Computed values

free-standing (100) slab of nonpolar orthorhombic (Pbcn) ZrO₂ with 4 cation layers, indexed on a 5.0 × 5.6 × 5.2 Å cell, bare; r2SCAN+rVV10 (remark: not checked against measurements; the Pbcn crystal isn't quite a minimum; the film left that phase as it relaxed, and what it became depends on the search); mean bond length of surface oxygen with 2 cation neighbours: 1.98 Å; mean QTAIM charge of surface O with 2 nearest-neighbour cations: -1.21 e; mean bond length of surface oxygen with 4 cation neighbours: 2.30 Å; mean QTAIM charge of surface O with 4 nearest-neighbour cations: -1.38 e
polar o-phase (Pca21) Hf₀.₅Zr₀.₅O₂ (101) film with 8 layers of metal ions and vacuum on both sides, polar axis c, Hf and Zr in alternate planes, with 1 × (F⁻ added on the positive face and H⁺ added on the negative face) per 37 Å² cell; r2SCAN+rVV10 (remark: not checked against measurements); average bond length d_avg of O coordinated to 2 metal atoms at the surface with negative polarization charge: 1.98 Å; mean atoms-in-molecules (AIM) charge per O atom bonded to 2 cations at the negative (P−) polar face: -1.24 e; average bond length d_avg of O coordinated to 3 metal atoms at the surface with negative polarization charge: 2.15 Å; mean atoms-in-molecules (AIM) charge per O atom bonded to 3 cations at the negative (P−) polar face: -1.32 e; mean length of the bonds from OH to its 2 coordinating metal ions at the negative polar termination: 2.23 Å; mean net charge from Bader analysis of OH with 2 cation neighbours on the polarisation's negative face: -0.71 e
free-standing (101)-oriented film of polar orthorhombic HfO₂ (Pmn21, 2 cation layers thick), indexed on a 3.4 × 5.1 × 3.8 Å cell, bare, faces named by its polarization as cut; r2SCAN+rVV10 (remark: not checked against measurements; the film left that phase as it relaxed, and what it became depends on the search); mean cation–O bond length for 2-coordinate O on the positively polarized surface: 2.00 Å; mean net Bader charge of O coordinated to 2 metal atoms at the positive polar face: -1.27 e; mean cation–O bond length for 3-coordinate O on the positively polarized surface: 2.07 Å; mean net Bader charge of O coordinated to 3 metal atoms at the positive polar face: -1.31 e